Computed values

Within r²SCAN, ordered Mg$_{7}$Sn$_{0.5}$Si$_{0.5}$ (space group P$\bar{6}$m2) is found to have an energy of formation of 0.01 eV per atom.